DFT results

formula & space group & functional & result \\
\hline
Ba$_{7}$Ge$_{6}$ & #62 & r2SCAN & stiffness matrix element C$_{11}$ 38.5 GPa; stiffness matrix element C$_{12}$ 14.0 GPa; stiffness matrix element C$_{13}$ 20.8 GPa; stiffness matrix element C$_{22}$ 49.8 GPa; stiffness matrix element C$_{23}$ 21.5 GPa; stiffness matrix element C$_{33}$ 52.6 GPa \\
Y$_{2}$PdGa$_{2}$ & #127 & r2SCAN & colour parameter L* 78; a* coordinate in CIELAB color space -5; CIELAB yellow-blue coordinate b* 17; chroma in the CIE L*a*b* colour space 17 \\
Tl3PS4 & Pnma & r2SCAN+rVV10 & E$_{f}$ -0.5 eV/atom \\
ZrAgSn & #186 & r2SCAN & reflectance at a wavelength of 450 nm 47 %; reflectance at a wavelength of 550 nm 48 %; reflectance at a wavelength of 633 nm 48 %; reflectance at a wavelength of 650 nm 48 % \\
Na3AsBr6 & P21/c & r2SCAN+rVV10 & E$_{f}$ -1.2 eV/atom \\
Sc$_{4}$Au$_{5}$In & #123 & r2SCAN & density of states at the Fermi energy 0.54 per eV per atom \\
Y$_{2}$Ru$_{12}$Si$_{7}$ & #174 & r2SCAN & ρλ along the worst axis 44.0 ×10⁻¹⁶ Ω m² \\
Zr$_{3}$Au$_{4}$ & #139 & r2SCAN & imaginary part of the interband dielectric function at 3 eV 15; imaginary part of the interband dielectric function at 5 eV 13 \\